We ran r2SCAN+rVV10 on CeScSb [I4/mmm] and found that its states at the Fermi level per eV per atom of its element (Ce 5d) is 0.57, its states at the Fermi level per eV per atom of its element (Ce 4f) is 0.38, its states at the Fermi level per eV per atom of its element (Sc 3d) is 0.80, its states at the Fermi level per eV per atom of its element (Sb 5s) is 0.006 and its states at the Fermi level per eV per atom of its element (Sb 5p) is 0.053.
We ran r2SCAN shifted to the HSE06 gap on Sr2PdIrO6 [C2/m] and found that its refractive index at long wavelengths is 2.76, its electronic permittivity is 7.61, its refractive index at 589 nm is 3.38, its birefringence at long wavelengths is 0.423, its birefringence at 589 nm is 1.656 and its onset of direct absorption at 1 per μm is 1.79 eV.
We ran DFT-r2SCAN on RbBiTi2O6 [C2/c] and found that its mean Bader basin volume (Rb) is 24.0 Å³, its mean Bader basin volume (Bi) is 23.4 Å³, its mean Bader basin volume (Ti) is 8.7 Å³ and its mean Bader basin volume (O) is 18.7 Å³.
We ran DFT-r2SCAN on SrCo$_2$Al$_9$ [P6/mmm] and found that its absorption of a small sphere in water (400 to 700 nm) is 9.8 μm²/μm³ and its absorption of a small sphere in water (700 to 1350 nm) is 2.7 μm²/μm³.
When CsFeI4 [Ccce] is calculated with r2SCAN+U+rVV10, the sizes of spin moments (with spin-orbit coupling, Fe) is 3.81 μB.
When Mg$_3$PtIn [C2/m] is calculated with DFT-r2SCAN, the width of hyperbolic range is 0.00 eV and the mean interband ε2 from 800 to 2500 nm is 44.
When YAcW$_2$N$_6$ [C2/c] is calculated with DFT-r2SCAN, the computed least direct gap is 2.82 eV and the computed band gap with spin-orbit coupling is 2.62 eV.
We ran DFT-HSE06 on FeSc7Br12 [R-3] and found that its computed least direct gap is 0.54 eV.
When BaSrMg$_2$ [P4/mmm] is calculated with DFT-r2SCAN, the reflectance (450 nm) is 56 %, the reflectance (550 nm) is 57 %, the reflectance (633 nm) is 50 % and the reflectance (650 nm) is 49 %.
When Li3LaBi2S6 [C2/m] is calculated with r2SCAN shifted to the HSE06 gap with spin–orbit coupling, the computed onset above band gap is 0.26 eV, the onset of direct absorption at 10 per μm is 2.51 eV, the direct absorption at 589 nm is 0.00 per μm and the efficiency of an ideal solar cell 0.5 μm thick by direct absorption is 13.4 %.
When Ta$_2$W$_3$Mo$_2$ [C2/m] is calculated with DFT-r2SCAN, the electrons per atom (filled shells, Ta 5d) is 4.0, the band centre from the Fermi level (filled shells, Ta 5d) is -2.46 eV, the electrons per atom (filled shells, W 5d) is 4.9, the band centre from the Fermi level (filled shells, W 5d) is -2.64 eV, the electrons per atom (filled shells, Mo 4d) is 5.2 and the band centre from the Fermi level (filled shells, Mo 4d) is -2.57 eV.
We ran r2SCAN+rVV10 on SeAtCl [P1] and found that its electrons per atom (filled shells, Se 4p) is 3.9, its band centre from the valence band top (filled shells, Se 4p) is -3.55 eV, its electrons per atom (filled shells, At 6p) is 4.8, its band centre from the valence band top (filled shells, At 6p) is -1.82 eV, its electrons per atom (filled shells, Cl 3p) is 5.3 and its band centre from the valence band top (filled shells, Cl 3p) is -3.06 eV.